Calculated properties

NaCr(CO3)(SO4) (P21); r2SCAN+U; electrons per atom (filled shells, O 2p) 4.8; band centre from the valence band top (filled shells, O 2p) -3.55 eV
RbNa3Cu2As2 (Pm); r2SCAN; electrons per atom (filled shells, Rb 4p) 6.0; band centre from the valence band top (filled shells, Rb 4p) -11.80 eV; electrons per atom (filled shells, Cu 3d) 9.8; band centre from the valence band top (filled shells, Cu 3d) -2.23 eV; electrons per atom (filled shells, As 4s) 1.7; band centre from the valence band top (filled shells, As 4s) -10.06 eV
Ag1 P2 Se6 Sn1 (No. 5); r2SCAN+rVV10; electrons per atom (filled shells, Se 4p) 4.4; band centre from the Fermi level (filled shells, Se 4p) -3.33 eV
C8H10ClNO3 (P-1); r2SCAN+rVV10; electrons per atom (filled shells, N 2p) 3.5; band centre from the valence band top (filled shells, N 2p) -6.22 eV; electrons per atom (filled shells, Cl 3p) 5.7; band centre from the valence band top (filled shells, Cl 3p) -0.30 eV
B3 Ba1 Li1 S6 (No. 9); r2SCAN; electrons per atom (filled shells, Ba 5p) 6.0; band centre from the valence band top (filled shells, Ba 5p) -11.83 eV; electrons per atom (filled shells, B 2p) 2.3; electrons per atom (filled shells, S 3p) 4.6; band centre from the valence band top (filled shells, S 3p) -2.19 eV
schafarzikite (FeSb₂O₄); r2SCAN+U; electrons per atom (filled shells, O 2p) 5.1; band centre from the valence band top (filled shells, O 2p) -4.48 eV
Au4 Ba1 Si1 (No. 63); r2SCAN; electrons per atom (filled shells, Ba 5p) 6.0; band centre from the Fermi level (filled shells, Ba 5p) -13.57 eV; electrons per atom (filled shells, Au 5d) 9.7; band centre from the Fermi level (filled shells, Au 5d) -4.67 eV; electrons per atom (filled shells, Si 3p) 3.2; band centre from the Fermi level (filled shells, Si 3p) -3.82 eV
B2 Ca3 Ga1 Ni6 (No. 166); r2SCAN; electrons per atom (filled shells, B 2p) 2.9; band centre from the Fermi level (filled shells, B 2p) -4.26 eV
khibinskite (K₂ZrSi₂O₇); r2SCAN; electrons per atom (filled shells, K 3p) 6.0; band centre from the valence band top (filled shells, K 3p) -11.59 eV; electrons per atom (filled shells, Zr 4d) 1.8; band centre from the valence band top (filled shells, Zr 4d) -3.28 eV; electrons per atom (filled shells, Si 3p) 0.9; band centre from the valence band top (filled shells, Si 3p) -3.94 eV
Au1 Ga3 Y3 (No. 12); r2SCAN; electrons per atom (filled shells, Ga 4p) 2.5; band centre from the Fermi level (filled shells, Ga 4p) -2.14 eV
CeCu2Zn3 (P6/mmm); r2SCAN; electrons per atom (filled shells, Ce 5d) 3.0; band centre from the Fermi level (filled shells, Ce 5d) -2.10 eV; electrons per atom (filled shells, Ce 4f) 1.1; band centre from the Fermi level (filled shells, Ce 4f) -0.35 eV; electrons per atom (filled shells, Cu 3d) 9.7; band centre from the Fermi level (filled shells, Cu 3d) -3.23 eV
W1 Zr5 (No. 8); r2SCAN; electrons per atom (filled shells, Zr 4d) 3.1; band centre from the Fermi level (filled shells, Zr 4d) -1.45 eV; electrons per atom (filled shells, W 5d) 5.1; band centre from the Fermi level (filled shells, W 5d) -1.57 eV
Remeika phase La₃Ru₄Sn₁₃; r2SCAN; electrons per atom (filled shells, La 5d) 2.2; band centre from the Fermi level (filled shells, La 5d) -2.60 eV; electrons per atom (filled shells, La 4f) 0.2; band centre from the Fermi level (filled shells, La 4f) -1.49 eV; electrons per atom (filled shells, Ru 4d) 7.6; band centre from the Fermi level (filled shells, Ru 4d) -2.07 eV
K2ErTmTe4 (P2/m); r2SCAN+rVV10; electrons per atom (filled shells, Te 5p) 4.8; band centre from the valence band top (filled shells, Te 5p) -1.83 eV
Hf2Pt2Au (P4/mbm); r2SCAN; electrons per atom (filled shells, Hf 5d) 3.0; band centre from the Fermi level (filled shells, Hf 5d) -3.30 eV; electrons per atom (filled shells, Pt 5d) 8.9; band centre from the Fermi level (filled shells, Pt 5d) -4.25 eV; electrons per atom (filled shells, Au 5d) 9.6; band centre from the Fermi level (filled shells, Au 5d) -4.70 eV
Rh7 Sr3 Zn2 (No. 166); r2SCAN; electrons per atom (filled shells, Rh 4d) 8.5; band centre from the Fermi level (filled shells, Rh 4d) -1.95 eV; electrons per atom (filled shells, Zn 3d) 10; band centre from the Fermi level (filled shells, Zn 3d) -6.95 eV
TlPuO (P4/nmm); r2SCAN; electrons per atom (filled shells, Tl 6s) 1.4; band centre from the Fermi level (filled shells, Tl 6s) -6.18 eV; electrons per atom (filled shells, Tl 6p) 1.7; band centre from the Fermi level (filled shells, Tl 6p) -2.09 eV; electrons per atom (filled shells, Pu 6d) 1.5; band centre from the Fermi level (filled shells, Pu 6d) -4.59 eV
CdZnSn2As4 (I-4); r2SCAN+rVV10; electrons per atom (filled shells, Cd 4d) 10; band centre from the valence band top (filled shells, Cd 4d) -8.49 eV; electrons per atom (filled shells, Zn 3d) 10; band centre from the valence band top (filled shells, Zn 3d) -6.99 eV; electrons per atom (filled shells, Sn 5s) 1.3; band centre from the valence band top (filled shells, Sn 5s) -8.08 eV
CaTiNbIr2 (I-4m2); r2SCAN; electrons per atom (filled shells, Ti 3d) 2.8; band centre from the Fermi level (filled shells, Ti 3d) -2.20 eV; electrons per atom (filled shells, Nb 4d) 4.4; band centre from the Fermi level (filled shells, Nb 4d) -2.61 eV; electrons per atom (filled shells, Ir 5d) 8.0; band centre from the Fermi level (filled shells, Ir 5d) -3.33 eV
YFe5Al (Pnma); r2SCAN; electrons per atom (filled shells, Y 4d) 2.4; band centre from the Fermi level (filled shells, Y 4d) -2.36 eV; electrons per atom (filled shells, Fe 3d) 6.8; band centre from the Fermi level (filled shells, Fe 3d) -2.40 eV; electrons per atom (filled shells, Al 3p) 2.6; band centre from the Fermi level (filled shells, Al 3p) -2.97 eV
ErMoO4Br (P-1); r2SCAN; electrons per atom (filled shells, Er 5d) 1.2; band centre from the valence band top (filled shells, Er 5d) -3.88 eV; electrons per atom (filled shells, Mo 4d) 3.4; band centre from the valence band top (filled shells, Mo 4d) -5.39 eV; electrons per atom (filled shells, O 2p) 4.7; band centre from the valence band top (filled shells, O 2p) -3.73 eV
Cl5 Li2 Y1 (No. 63); r2SCAN+rVV10; electrons per atom (filled shells, Y 4d) 1.6; electrons per atom (filled shells, Cl 3p) 5.6; band centre from the valence band top (filled shells, Cl 3p) -1.53 eV
CaYPt2Ga4 (Amm2); r2SCAN; electrons per atom (filled shells, Ga 4p) 2.3; band centre from the Fermi level (filled shells, Ga 4p) -3.07 eV
F6 Ir1 K1 Tl1 (No. 163); r2SCAN; electrons per atom (filled shells, Ir 5d) 6.4; band centre from the valence band top (filled shells, Ir 5d) -3.24 eV; electrons per atom (filled shells, F 2p) 5.6; band centre from the valence band top (filled shells, F 2p) -4.55 eV
C₁₃H₁₄N₆O₆ (No. 2); r2SCAN+rVV10; electrons per atom (filled shells, N 2p) 3.3; band centre from the valence band top (filled shells, N 2p) -5.19 eV
Ag3 F7 Po1 (No. 8); r2SCAN; electrons per atom (filled shells, Ag 4d) 9.9; band centre from the valence band top (filled shells, Ag 4d) -0.98 eV; electrons per atom (filled shells, Po 6p) 1.3; band centre from the valence band top (filled shells, Po 6p) -5.88 eV; electrons per atom (filled shells, F 2p) 5.6; band centre from the valence band top (filled shells, F 2p) -3.85 eV
C₅H₃ClCuN₂O₂ (No. 57); r2SCAN+rVV10; electrons per atom (filled shells, N 2p) 3.2; band centre from the valence band top (filled shells, N 2p) -6.20 eV; electrons per atom (filled shells, H 1s) 0.6; band centre from the valence band top (filled shells, H 1s) -7.05 eV; electrons per atom (filled shells, Cl 3p) 5.7; band centre from the valence band top (filled shells, Cl 3p) -1.85 eV
Fe11 O24 Ti5 (No. 1); r2SCAN+U; electrons per atom (filled shells, Fe 3d) 5.9; band centre from the valence band top (filled shells, Fe 3d) -5.40 eV; electrons per atom (filled shells, Ti 3d) 1.9; band centre from the valence band top (filled shells, Ti 3d) -4.87 eV; electrons per atom (filled shells, O 2p) 5.1; band centre from the valence band top (filled shells, O 2p) -4.31 eV
Ag1 Np2 O9 Rb3 (No. 164); r2SCAN; electrons per atom (filled shells, Rb 4p) 5.9; band centre from the valence band top (filled shells, Rb 4p) -9.39 eV; electrons per atom (filled shells, Ag 4d) 9.8; band centre from the valence band top (filled shells, Ag 4d) -1.68 eV; electrons per atom (filled shells, Np 6d) 1.8; band centre from the valence band top (filled shells, Np 6d) -3.85 eV
Sr2Pd3GaSi4 (P-4m2); r2SCAN; electrons per atom (filled shells, Pd 4d) 9.3; band centre from the Fermi level (filled shells, Pd 4d) -3.90 eV; electrons per atom (filled shells, Ga 4s) 1.1; band centre from the Fermi level (filled shells, Ga 4s) -7.19 eV; electrons per atom (filled shells, Ga 4p) 2.3; band centre from the Fermi level (filled shells, Ga 4p) -4.10 eV
Na1 O3 Ti1 Tl1 (No. 15); r2SCAN; electrons per atom (filled shells, Tl 6s) 1.8; band centre from the valence band top (filled shells, Tl 6s) -3.58 eV; electrons per atom (filled shells, Tl 6p) 0.6; band centre from the valence band top (filled shells, Tl 6p) -2.65 eV; electrons per atom (filled shells, Ti 3d) 2.0; band centre from the valence band top (filled shells, Ti 3d) -2.83 eV
Cs3U2NpSe9 (P-3m1); r2SCAN+rVV10; electrons per atom (filled shells, Cs 5p) 6.0; band centre from the Fermi level (filled shells, Cs 5p) -7.63 eV; electrons per atom (filled shells, U 6d) 2.7; electrons per atom (filled shells, U 5f) 2.9; band centre from the Fermi level (filled shells, U 5f) -0.91 eV; electrons per atom (filled shells, Np 6d) 2.5